DFT results

Ni2SiO4 in Fd-3m
functional: MACE-MPA-0 (machine-learned potential)
bulk modulus: 250 GPa
experiment: bulk modulus 227 GPa (spinel, isothermal, K' fixed at 4)

Al2B2P3Sb in R3m
functional: DFT-PBEsol
bulk modulus: 99 GPa

Sr2MnReSi2 in P-4m2
functional: PET-OMat-S (machine-learned potential)
bulk modulus: 44 GPa

LaCuCoP2 in I-4m2
functional: MACE-MPA-0 (machine-learned potential)
remark: doubtful: it relaxed to a cell whose proportions differ from the given one's by over 8%
bulk modulus: 102 GPa

Ir4Pt2AlCo5 in I4/mmm
functional: PET-OMat-S (machine-learned potential)
bulk modulus: 160 GPa

Mg6Pd5Sn in Immm
functional: PET-OMAD-S (machine-learned potential)
remark: doubtful: it relaxed to a cell whose proportions differ from the given one's by over 8%
bulk modulus: 89 GPa

ordered Cd0.4Zn0.6Se0.2S0.2Te0.6 in Cm
functional: PET-MAD-S 1.6+D3(BJ) (machine-learned potential)
bulk modulus: 50 GPa

HfTa2Ge2 in P4/mbm
functional: MACE-MPA-0 (machine-learned potential)
bulk modulus: 181 GPa

CoPd5 in Cmmm
functional: DFT-r2SCAN
bulk modulus: 177 GPa

ordered Cd0.8Zn0.2S0.2Te0.8 in Imm2
functional: PET-MAD-S 1.6 (machine-learned potential)
bulk modulus: 43 GPa

SrPt3Ga4 in P4/mmm
functional: BEEF-vdW
bulk modulus: 85 GPa

GdSbO4 in P2/c
functional: DFT-PBEsol
bulk modulus: 130 GPa